Calculated properties

* cubic barium niobium tungsten oxide (Ba₂NbWO₆) (Fm3̄m, cubic): r²SCAN+U volume per atom 13.9 A^3/atom